formula, case, method, remark, "E_pass (vs. F2 molecules, E_F at In0.5Ga0.5As midgap, exothermic if negative) [eV]", "passivation energy E_pass (HF in, 1/2 H2 out, negative = exothermic) at midgap Fermi level of In0.5Ga0.5As [eV]"
an O vacancy with added F near the interface of Al2O3 on cation-terminated In0.5Ga0.5As(001), "0.1 Å into the In0.5Ga0.5As from interface 1, the upper cation-terminated (001) face of In0.5Ga0.5As against Al2O3", HISS, one site in one model; includes a wider rearrangement of the stack; not checked against measurements, -4.14, -1.10